compound	space group	system	method	remark	result
La,Sc-codoped t-ZrO2 (P42/nmc) with 3.12% La and 3.12% Sc on the cation sublattice and 1.56% of O sites vacant for charge compensation	-	stress-free, one quasi-random Zr30LaScO63 cell	HSE06	the same calculation in r2SCAN+rVV10 missed its lab check; the tetragonal cell is distorted, and is tetragonal only on average	mean static permittivity (at fixed strain) 36.7; lowest principal static permittivity (at fixed strain) 20.2; middle principal static permittivity (at fixed strain) 41.8; highest principal static permittivity (at fixed strain) 47.9
V_O–H pair near the orthorhombic Hf0.5Zr0.5O2(100)/amorphous Al2O3 heterointerface	-	0.0 Å into the amorphous Al2O3 from interface 1	HSE06	one site in one model	net spin moment (charge state -1) 0.00 μB; length of the H atom's shortest bond, to Al (charge state -1) 1.792 Å; intrinsic atomic orbital (IAO) charge of the H atom (charge state -1) -0.23 e
Si at the Σ5(001) twist GB in fcc Ir	-	1.35 solute atoms per nm²	RPBE	the same calculation in r2SCAN missed its lab check	segregation energy from its most stable site in bulk Ir (negative if bound) (most stable site) -0.73 eV
BP (F-43m) with Mg on 6.25% of the B sites (2.7×10²¹ cm⁻³)	-	periodic array of neutral dopants, at the undoped r2SCAN lattice, no spin-orbit coupling	r2SCAN	the same calculation in HSE06 missed its lab check	computed change in the band gap on doping (between the host-like band edges) -0.355 eV
amorphous Ga-Zn oxide (Ga:Zn = 1:5)	-	O atom (bonded to 4 Zn; 2.38 Å from the defect) at an O vacancy (charge +2; the missing O was bonded to 1 Ga and 3 Zn; nearest metals Zn at 1.8 Å, Zn at 2.1 Å, Zn at 2.3 Å, Ga at 2.5 Å and Zn at 3.2 Å)	LAK on r2SCAN geometries	such values missed their lab check; a learned potential made the glass	quadrupole coupling C_Q of ¹⁷O -1.48 MHz
amorphous oxide with a metal composition of In:Ga:Zn = 1:4:1	-	Ga atom (bonded to 5 O; 3.94 Å from the defect) at an O vacancy (charge 0; the missing O was bonded to 1 In, 1 Ga and 2 Zn; nearest metals Zn at 1.7 Å, In at 1.7 Å, Zn at 1.8 Å, Ga at 2.4 Å and Ga at 3.6 Å)	HSE06 on r2SCAN geometries	such values missed their lab check; a learned potential made the glass	quadrupole coupling C_Q of ⁷¹Ga 16.4 MHz
gas-phase reaction Cu(Me-amd)2 + H2O → Cu(OH)(Me-amd) + HMe-amd	-	Me-amd: N,N'-dimethylacetamidinato	transition-state theory on PBE0-D3(BJ)	not checked against measurements; the saddle lies below the separated products; the reactants first form a complex; the barrier from the reactants' complex may be much higher	log10 of the rate per molecule in s⁻¹ under 100 Pa of the co-reactant (200 °C) 2.5; log10 of the rate per molecule in s⁻¹ under 100 Pa of the co-reactant (300 °C) 2.5; log10 of the rate per molecule in s⁻¹ under 100 Pa of the co-reactant (400 °C) 2.6
reaction [Rh(H2O)6]³⁺ + C6H5N3 ⇌ [Rh(C6H5N3)(H2O)5]³⁺ + H2O in aqueous solution	-	ligand, in any protonation state: benzotriazole	ωB97M-V/C-PCM//B3LYP-D4 with no outer waters	the same calculation in ωB97M-V/SMD missed its lab check	log10 of the binding constant at 25 °C 9.9
3C-SiC (space group F-43m) doped with 1.5×10²¹ cm⁻³ Be occupying 3.12% of the Si sites	-	periodic array of neutral dopants, at the undoped r2SCAN lattice, site symmetry 3m, no spin-orbit coupling	LAK on r2SCAN geometries	the same calculation in HSE06 missed its lab check; another form is close in energy, and other methods may prefer it	optical effective mass (undoped host with as many holes in rigid bands) 0.710 m_e; unscreened plasma energy (undoped host with as many holes in rigid bands) 1.71 eV
otherwise H-passivated Ge(110) surface	-	reaction F* + H* → HF(g) (recombinative desorption) at two bonded surface atoms (Ge-F and Ge-H), 1.36 nm² cell	HSE06-D3(BJ)//r2SCAN+rVV10	r2SCAN+rVV10 missed its lab check on barriers	activation barrier 2.16 eV; reverse barrier (from the adsorbed products) 0.81 eV
fluorinated m-HfO2(001) with 7.6 bridging F/nm²	-	surface Hf atom (bonded to 4 O and 2 F, and to N of the adsorbate; 0.9 Å below the adsorbate-free surface's top heavy atom) beside intact adsorbed SiMe2(NMe2)2, coverage 0.95 per nm²	HSE06 ΔSCF on r2SCAN+rVV10 geometries	its lab check passed, but had no case like this; one of several forms of this termination; the surface is metastable, as it has a lower form; its calibration, in a metal, may not carry over; less sure for a transition metal in a compound	core-level Hf 4f7/2 binding energy (from the vacuum level of the adsorbate-free surface, calibrated to one measured line) 22.71 eV
Mo3Al	No. 223	Cr3Si-type structure, in shear on (001) along [010], other stresses relaxed	PBEsol	not checked against measurements	engineering shear strain at the peak stress 31.5 %
layered hexagonal (held flat) ZnS with Mg on 33.3% of the cation sites	-	stress-free, one quasi-random Zn32Mg16S48 cell	HSE06 on r2SCAN+rVV10 geometries	not checked against measurements	highest filled level relative to the wurtzite phase's (aligned at the anions) 0.38 eV; lowest empty level relative to the wurtzite phase's (aligned at the anions) -0.66 eV
indium on the hafnium site near the interface of a-HfO2 on a-InGaZn4O7	-	1.1 Å into the amorphous HfO2 from interface 2, at a site bonded to 6 O	HSE06	one site in one model	net spin moment (charge state -1) 0.00 μB; length of the In atom's shortest bond, to O (charge state -1) 2.030 Å; intrinsic atomic orbital (IAO) charge of the In atom (charge state -1) 1.11 e
(110) CuBr	-	reaction Cu(CO)* + Br* → Cu vacancy + CuBr(CO)(g) at a top Cu atom (originally bonded to 3 Br), 1.78 nm² cell	rev-vdW-DF2//r2SCAN+rVV10	not checked against measurements; the whole slab distorted, so it may not be the real surface	desorption energy of the etch product 1.36 eV
polar orthorhombic (Pca21) Hf0.5Zr0.5O2 with Si on 3.12% of the cation sites and Ce on 3.12% of the cation sites	-	stress-free, one quasi-random Hf15Zr15SiCeO64 cell, single domain, axis 1 the long one and 3 along the polarization as counted from fluorite	r2SCAN	not checked against measurements	piezoelectric constant e33 -1.18 C/m²; piezoelectric constant e31 -1.76 C/m²; piezoelectric constant e32 -1.61 C/m²; piezoelectric constant e15 -0.20 C/m²; piezoelectric constant e24 0.75 C/m²
gas-phase abstraction by NH2 from Sc(N(CH3)2)3, giving Sc(CH3NCH2)(N(CH3)2)2 + NH3	-	-	PW6B95-D3(BJ)//ωB97X-D3(BJ)	the same calculation in ωB97M-V missed its lab check on transition metals' reaction enthalpies	reaction enthalpy at 298 K -113.0 kJ/mol
reaction CoCp2* → Co(cyclo[CCHCHCHCH])(Cp)* + H* on Co/Si-terminated CoSi(100) precovered with 6.4 Cl per nm²	-	1.56 nm² cell	rev-vdW-DF2	this method missed its lab check on clean surfaces' barriers; it binds differently on the clean surface	energy of the transition state less that on the clean surface, both relative to the gas -0.26 eV
amorphous gallium-zinc oxide (1:1 Ga:Zn)	-	O atom (bonded to 2 Ga and 1 Zn; 3.98 Å from the defect) at an O vacancy holding one H (charge -1; as H on metal; the missing O was bonded to 1 Ga and 3 Zn; nearest metals Zn at 1.7 Å, Ga at 1.7 Å, Zn at 1.8 Å, Zn at 2.1 Å and Zn at 3.7 Å)	r2SCAN	not checked against measurements; a learned potential made the glass; it may ionize in a larger cell; metals trap two of the electrons; without the cell's charged background, about 0.2 eV higher per unit of positive charge; with the core hole its sign may differ	initial-state O 1s binding-energy shift (relative to its element's mean in the defect-free film) -0.61 eV; initial-state O 1s binding-energy shift (relative to the same atom without the defect) -0.09 eV
Pca21 Y:HfO2 (12.5% Y on the cation sublattice, 3.12% compensating V_O on the O sublattice, dopants filling adjacent (001) cation planes in sequence)	-	stress-free, Hf28Y4O62 cell, uniform polarization reversal with the polar and spacer layers swapping roles	r2SCAN+rVV10	a more distorted form of the stress-free polar phase is lower	mean travel of the anions relative to the cations 0.486 Å; effective charge of an anion over its travel -1.93 e
3C-SiC	F-43m	C on Si's site next to C on Si's site, 3C polytype, charge +1, Cs symmetry, local vibrational mode: the highest of 5	r2SCAN	may lie within the host's longitudinal optical band	harmonic wavenumber 994 cm-1
ZnO (space group P63mc) with 1.39% I occupancy of the O sites (5.9×10²⁰ I atoms per cm³)	-	periodic array of neutral dopants, at the undoped r2SCAN lattice, no spin-orbit coupling	TASK on r2SCAN geometries	the same calculation in HSE06 missed its lab check	optical effective mass along c (undoped host with as many electrons in rigid bands) 0.386 m_e; optical effective mass perpendicular to c (undoped host with as many electrons in rigid bands) 0.404 m_e
P in place of Si at the B20 CoSi(001) ∥ O-terminated α-quartz SiO2(0001) coincidence interface	-	substituting on the most open Si site, one solute atom per 1.54 nm², matched at 8:7 surface cells, rotated by 0°, SiO2 strained by 2.9% and 1.8%	r2SCAN	not checked against measurements; an idealized interface, with no sites tried inside the SiO2; the partner has distorted; r2SCAN probably overstates its magnetism; the host has moments that may be an artifact; the interface was relaxed in a higher electronic state	segregation energy from a substitutional site in bulk CoSi (negative if bound) -0.42 eV
reaction 2 CoCp(CO)2(g) + 9 AlH3(N(CH3)3)(g) → Co2Al9(s) + 9 N(CH3)3(g) + 2 CH3CHCH2(g) + 2 C2H4(g) + 4 CO(g) + 17/2 H2(g)	-	-	optB88-vdW//rev-vdW-DF2	this method missed its lab check, putting depositions too far uphill	electronic reaction energy -0.20 eV; reaction free energy with each gas at 1 bar (200 °C) -9.17 eV; reaction free energy with each gas at 1 bar (300 °C) -11.03 eV; reaction free energy with each gas at 1 bar (400 °C) -12.90 eV